According to r²SCAN, H_i near the Al2O3/Al0.25Ga0.75N(0001) interface (a-Al2O3/Al0.25Ga0.75N(000-1) (N face) interface 2, 2.1 Å into the a-Al2O3, 1 O bonded at q = +1, 2 Al bonded at q = -1) (remark: one site in one model; a metastable level in HSE06; its depth differs with its charge; the same calculation in HSE06 missed its lab check) has a thermodynamic charge transition level ε(0/-1) referenced to the Al0.25Ga0.75N valence band maximum of 0.76 eV.
According to HSE06, near-interface V_N, SiO2 on the polar faces of Al0.25Ga0.75N (3.9 Å into the Al0.25Ga0.75N from interface 1, the metal face, (0001), of Al0.25Ga0.75N against SiO2, at a site bonded to 2 Al + 2 Ga) (remark: one site in one model; a metastable level; includes a wider rearrangement of the stack; not converged with the cell's size; an unsure charge correction; this method missed its lab check) has a thermodynamic charge transition level ε(+3/+2) referenced to the Al0.25Ga0.75N valence band maximum of 0.67 eV, an energy from the +3/+2 defect transition level up to the Al0.25Ga0.75N CBM of 3.05 eV, an ε(+3/+2) − E_VBM, a-SiO2 of 1.60 eV and a (+3/+2) charge transition level below the CBM of amorphous SiO2 of 5.88 eV.